First-principles data

optB86b-vdW predicts that ZrNbN in P4/nmm, tetragonal has a formation energy of -1.3 eV/atom.
rev-vdW-DF2 predicts that Ge2AlTaO6 in R-3, rhombohedral (R-3 ordering, 0% unlike pairs) has a formation energy of -2.2 eV/atom.
DFT-r2SCAN predicts that K2CdTiO4 in I-4 has a formation energy of -2.3 eV/atom.
SevenNet-l3i5 (machine-learned potential) gives Ir6Al5Si in Cmmm, orthorhombic a formation energy of -0.9 eV/atom.
DFT-r2SCAN predicts that Sb5AlN3As3 in P3m1 has a formation energy of 0.3 eV/atom.
DFT (LDA) predicts that CsKNaP in P-3m1, trigonal has a formation energy of -0.4 eV/atom.
AM05 gives ZnAl2GeO6 in P-6m2, hexagonal (remark: doubtful: it includes the strain energy of another functional's geometry) a formation energy of -1.9 eV/atom.
MACE-MPA-0 (machine-learned potential) predicts that Ag4CuAl5 in P4/mmm, tetragonal has a formation energy of 0.0 eV/atom.
PET-OMat-S (machine-learned potential) predicts that ScPd6Te in P4/mmm, tetragonal has a formation energy of -0.5 eV/atom.
DFT-PBEsol predicts that ordered Ga0.625Al0.375As in Amm2, orthorhombic has a formation energy of -0.4 eV/atom.
DFT (LDA) predicts that Sc2MoS in R-3m, rhombohedral has a formation energy of -0.7 eV/atom.
SevenNet-0 (machine-learned potential) predicts that MoIr8 in I4/mmm, tetragonal has a formation energy of -0.1 eV/atom.